crystal & space group & case & functional & remark & energy of formation [eV] \\
\hline
ordered Mg0.5Cd0.5Te & P3m1 & neutral vacant Cd site (Va_Cd), 36 atoms per supercell, pure elements as reference & PBE & doubtful: it includes the strain energy of another functional's geometry & 2.4 \\
MgSc7 & P-6m2 & neutral H interstitial, 24-atom cell, Sc-rich & r2SCAN & - & -0.8 \\
TiNb2Al9 & C2/m & neutral C at an interstitial site (C_i), 36 atoms per supercell, pure elements as reference & MACE-MPA-0 (machine-learned potential) & - & 0.6 \\
ordered Hf0.5Zr0.5 & P-6m2 & neutral Hf on the Zr site (Hf_Zr), 36-site supercell, μ_Hf at the Hf-rich limit & optB88-vdW & doubtful: it includes the strain energy of another functional's geometry & -0.1 \\
Ti4C3N & R-3m & neutral Ti vacancy (next to 3 C and 3 N), 32-atom cell, from the pure elements & revPBE & doubtful: it includes the strain energy of another functional's geometry & 6.7 \\
Hf8N5 & P-4m2 & neutral vacant N site (Va_N) (site 1 of 4), 26-site supercell, μ_Hf at the Hf-rich limit & r2SCAN & - & 0.1 \\
MoAs & P63/mmc & neutral As vacancy, 32-atom cell, Mo-rich & r2SCAN & - & 2.5 \\
ordered WS0.25Se1.75 & P3m1 & neutral Cu at an interstitial site (Cu_i), 36 atoms per supercell, pure elements as reference & PET-OMat-S (machine-learned potential) & doubtful: it includes the strain energy of another functional's geometry & 1.5 \\